Computed values

| formula | space group | system | theory | remark | result |
|---|---|---|---|---|---|
| α-aluminum oxide | - | Ca atom occupying an Al lattice site (Ca_Al), charge state -1 | r²SCAN + T-matrix | not checked against measurements; the defect's scattering is probably a little low; a charged defect's resonance can depend on the cell's size | ν_res, lowest resonant scattering frequency of phonons, sharp or broad, from phase shifts 5.3 THz |
| zircon-type hafnium silicate | - | N atom occupying an O lattice site (N_O), spin magnetic moments of 0 and 1 μB in charge states +5 and +4, respectively, metastable in charge state +4 | HSE06 hybrid DFT | it has rearranged away from the named sites; the same atoms are lower as another defect; a lower electronic state was found; an unsure charge correction; one vibration describes it poorly; such values missed their lab check | Huang–Rhys factor for lattice relaxation after the charge-state change +4 → +5, evaluated in charge state +5 54; effective vibrational energy ħΩ of the charge +5 state along the +5/+4 configuration coordinate 64 meV; Huang–Rhys factor for lattice relaxation after the charge-state change +5 → +4, evaluated in charge state +4 6.8; effective vibrational energy ħΩ of the charge +4 state along the +5/+4 configuration coordinate 57 meV; free-to-bound emission linewidth at 0 K (electron capture in charge state +5) 0.41 eV |
| reaction Mo(CH2CHCH2)Cp(CO)2* → Mo(CH2CHCH2)(CO)2* + (Cp)* on Mo(321) precovered with 10.8 O per nm² | - | 1.67 nm² of surface per periodic cell | r²SCAN+rVV10//rev-vdW-DF2 | the same calculation in rev-vdW-DF2 missed its lab check on clean surfaces' barriers; an adsorbed state may be short-lived; it may split as it lands; the barrier may be far too high, as the path may not begin at the reactant's lowest pose; the layer rearranges into a higher form than its reference, and a lower one may exist; the path may rise further; only an estimate, as no saddle converged | barrier height from the adsorbed reactant to the transition state 0.91 eV |
| HfO2 | Pca21 | Mg on Hf's site next to Si on Hf's site, charge -3, spin 1/2, about C1 symmetry, nucleus: O with 1 Si at 1.68 Å and 2 Hf at 2.17 to 2.21 Å, 1.68 Å from the atom with the most spin | r²SCAN on HSE06 geometries | the electron may be partly the host's own; in a test radical the isotropic part was over 25% off the all-electron value | ¹⁷O isotropic hyperfine coupling constant -71.2 MHz; ¹⁷O dipolar hyperfine coupling T (A∥ = a_iso + 2T) -10.8 MHz |